Compound, Symmetry, Theory, Result
ternesite (Ca5Si2O8(SO4)), -, DFT (r2SCAN), silicon 3p occupation number per atom 0.9; band center ε_3p − E_VBM of occupied Si states -3.36 eV; sulfur 3p occupation number per atom 1.2; band center ε_3p − E_VBM of occupied S states -7.29 eV; oxygen 2p occupation number per atom 5.2; band center ε_2p − E_VBM of occupied O states -2.39 eV
Ag1 Bi2 K5, R-3m, r²SCAN+rVV10, bismuth 6p occupation number per atom 4.6; band center ε_6p − E_VBM of occupied Bi states -0.75 eV
Al3 Sb1 V12, Pmmm, DFT (r2SCAN), antimony 5p occupation number per atom 3.7; mean energy of the filled antimony 5p states measured from the Fermi level -4.39 eV
Mg1 Rh2 Sc1, Fm-3m, DFT (r2SCAN), scandium 3d occupation number per atom 1.8; mean energy of the filled scandium 3d states measured from the Fermi level -2.37 eV; rhodium 4d occupation number per atom 8.6; mean energy of the filled rhodium 4d states measured from the Fermi level -2.18 eV